IrNi5 in P-62m by rVV10+SOC -> calculated band gap 0.00 eV